DFT results

When gaseous WF3 (name: tungsten trifluoride) is calculated with ωB97M-V//ωB97X-D3(BJ), the W(6s) character of the attached electron's orbital at the anion's equilibrium geometry is 52 %, the W(5d) character of the attached electron's orbital at the anion's equilibrium geometry is 44 % and the excess-electron orbital RMS radius (optimised anion) is 2.0 Å.
When gaseous WSF (name: fluorosulfidotungsten) is calculated with ωB97M-V//ωB97X-D3(BJ) (remark: a ground state's spin is unsure), the W(6s) character of the attached electron's orbital at the anion's equilibrium geometry is 62 %, the W(5d) character of the attached electron's orbital at the anion's equilibrium geometry is 36 % and the excess-electron orbital RMS radius (optimised anion) is 1.9 Å.